Task: estimate the Boltzmann equation in r2SCAN result for LaRhO3 (space group Pnma) (temperature: 300).
Answer: average lattice thermal conductivity at 300 K from the Boltzmann transport equation with r2SCAN 6.11 W m-1 K-1
In the lab, it shows a thermal conductivity of 1.5 W/(m K) (GdFeO3 type, polycrystal, 300 K).